Calculated properties

With r2SCAN+rVV10, we obtain for Ti-substituted Pca2₁ HfO2, 12.5% of cation sites (on a (001) polar-phase template at -2% epitaxial strain, in its own energetically favored orientation, one Hf28Ti4O64 quasirandom configuration) an effective coordination number of Ti of 6.0, an average bond length lav of Ti of 2.014 Å, an effective coordination number of Hf of 6.7, an average bond length lav of Hf of 2.125 Å, an effective coordination number of O of 3.3 and an average bond length lav of O of 2.107 Å.